Formula  Symmetry  System  Functional  Remark  Electronic density of states near the Fermi level (within about 0.2 eV) [states/eV per atom]
Mo5Ta  P-3m1  (11-20) surface, t_film = 8.9 Å  rev-vdW-DF2  doubtful  0.783